Q: What does r2SCAN+U give for the zinc manganese oxide Zn<sub>7</sub>Mn<sub>2</sub>O<sub>9</sub> (space group Cm, no. 8)?
A: The density is 5.41 g/cm³ and the energy above competing phases is 11 meV/atom.